Formula & Symmetry & System & Method & Remark & Result \\
\hline
ZrB2 & P6/mmm & Ir migration by the interstitial mechanism & optB86b-vdW on r2SCAN geometries & not checked against measurements; may not be converged with the cell's size & formation energy of the highest transition state for Ir migration, referenced to bulk Ir 11.34 eV \\
HfB2 & P6/mmm & Al migration by the interstitial mechanism & PBEsol on r2SCAN geometries & not checked against measurements; may not be converged with the cell's size & formation energy of the highest transition state for Al migration, referenced to bulk Al 13.30 eV \\
tungsten silicide WSi$_{2}$ & I4/mmm, No. 139 & Cd diffusing interstitially & optB86b-vdW on r2SCAN geometries & not checked against measurements; may not be converged with the cell's size; a lower, disordered structure isn't counted & formation energy of the highest transition state for Cd migration, referenced to bulk Cd 8.88 eV \\
Ti & P6$_{3}$/mmc, No. 194 & Be diffusing interstitially & RPBE on r2SCAN geometries & not checked against measurements & formation energy of the highest transition state for Be migration, referenced to bulk Be 2.12 eV \\
Hf & P63/mmc & Pd migration by the interstitial mechanism & optB86b-vdW on r2SCAN geometries & not checked against measurements & formation energy of the highest transition state for Pd migration, referenced to bulk Pd 1.82 eV \\
Nb & Im-3m, No. 229 & Be diffusing interstitially & RPBE on r2SCAN geometries & not checked against measurements & formation energy of the highest transition state for Be migration, referenced to bulk Be 2.28 eV \\